{"compound": "Si diffusion step along Si(0)-Si(II)-O at the Si(001)-SiO2 boundary (structure A, entry 8, 2.39 Å Si-Si bond, 136° Si-O-Si angle)", "method": "PET-MAD (a learned potential)", "formation energy referenced to the atom in crystalline Si [eV]": 3.25, "E_mig [eV]": 0.759}
{"compound": "Σ13(510) CSL boundary in Mo decorated interstitially with S in void 1 and C in void 2", "method": "PET-MAD (a learned potential)", "E_seg per defect [eV]": -2.27, "grain boundary excess energy [J/m2]": -1.18, "excess volume per unit grain boundary area [Å]": 0.678}
{"compound": "Ru (11-24) GB decorated with C on the contracted substitutional site", "method": "r2SCAN (our DFT code, on a learned potential's structure)", "specific resistance [fΩ m²]": 0.6938}
{"compound": "O hopping along O-Si⁴⁺-O at a Si(001)/SiO2 interface, model A (around 1: Si-O-Si 118° and 132°)", "method": "PET-MAD (a learned potential)", "energy difference for the hop (final minus initial) [eV]": -0.394, "E_mig [eV]": 0.374}
{"compound": "As-doped a-Ti0.50Si0.50/Si contact (wide sample 3, dopant on Si site 6 in the film, next to 7 Ti + 2 Si)", "method": "DFT (r2SCAN)", "excess volume introduced by the dopant [Å³]": 2.60, "residual energy after dopant removal [eV]": 0.0013, "residual volume change after dopant removal (absolute value) [Å³]": 0.15}
{"compound": "Cu Σ5(100) twist boundary with V_Cu at the loose site and V_Cu at the tight site", "method": "r2SCAN (VASP, on a learned potential's structure, coarse mesh)", "E_seg per defect [eV]": -0.516, "grain boundary excess energy [J/m2]": 1.57}
{"compound": "silicon contacted by amorphous Ti0.33Si0.67 (sample 1) with Se in place of Si at site 1 of plane 2 (4 neighboring Si atoms)", "method": "a tunnelling model on r2SCAN (VASP, relaxed)", "log10(contact resistivity in ohm-cm²)": -9.38}
{"compound": "oxygen adsorbed on Ir(111) strained by +5%", "method": "PET-MAD (a learned potential)", "O adsorption energy at 1/4 ML coverage [eV]": -3.28, "differential O adsorption energy from 1/4 to 1/2 ML [eV]": -2.45, "adsorption energy E_ads of the O added between 1/2 and 1 ML [eV]": -1.68, "O–surface stretching frequency at 1/4 ML [cm⁻¹]": 387}
{"compound": "As hopping along Si⁰-Si³⁺-O at a Si(111)/SiO2 interface, model A (entry 13: Si-Si 2.34 Å, Si-O-Si 133°) at -7.8% strain with charge -1", "method": "PET-MAD (a learned potential)", "formation energy relative to the equally charged host, with the atom's chemical potential taken in crystalline Si [eV]": 2.73, "energy difference for the hop (final minus initial) [eV]": 2.67}
{"compound": "a Σ3(111) grain boundary in Mo with its tight atom taken out, in a 2-fold cell", "method": "DFT (r2SCAN)", "E_seg per defect [eV]": -1.76, "grain boundary excess energy [J/m2]": 2.65, "excess volume per unit grain boundary area [Å]": 0.300, "specific resistance [fΩ m²]": 0.8276}
{"compound": "elementary diffusion step of carbon along O–Si(IV)–O at the SiO2/Si(110) interface with +4.5% applied strain (model A, around site 8, Si–O–Si bridge angles 129° and 153°)", "method": "PET-MAD (a learned potential)", "energy difference for the hop (final minus initial) [eV]": -0.613, "E_mig [eV]": 1.78}
{"compound": "Se_Si point defect in layer 1 of Si0.5Ge0.5/a-Ti0.50(Si,Ge)0.50 interface sample 2 (site 4, coordination environment: 4 Ti, 1 Ge, 2 Si)", "method": "r2SCAN (VASP, relaxed)", "energy change on segregation from the bulk [eV]": -1.65, "n-SBH change [eV]": -0.0573, "excess volume introduced by the dopant [Å³]": 15.3}
{"compound": "B hopping along Si²⁺-N(for O)-Si²⁺ at a Si(001)/SiO2 interface, model A (across 14: Si-O-Si 142°) at +5.0% strain", "method": "PET-MAD (a learned potential)", "energy difference for the hop (final minus initial) [eV]": -0.0369, "E_mig [eV]": 1.76}
{"compound": "S-doped Cu Σ13(510) GB (S_i at site 1 + S_Cu at the tight site)", "method": "r2SCAN (our DFT code, on a learned potential's structure)", "specific resistance [fΩ m²]": 0.944}
{"compound": "B migrating along the Si⁰–Si³⁺–O path at the Si(110)/SiO2 interface under -3.0% strain (charge state +1, model A, entry 1: Si–Si = 2.33 Å, Si–O–Si = 125°)", "method": "r2SCAN (CP2K, on a learned potential's structure)", "energy difference for the hop (final minus initial) [eV]": -1.35, "E_mig [eV]": 1.15}
{"compound": "Ga for Si in plane 1 (site 1, with 1 Ti, 2 Ge and 2 Si as neighbours) at a contact of amorphous Ti0.50(Si,Ge)0.50 on Si0.5Ge0.5, sample 9", "method": "r2SCAN (VASP, relaxed)", "energy change on segregation from the bulk [eV]": -0.842, "n-SBH change [eV]": 0.0989, "excess volume introduced by the dopant [Å³]": -1.13}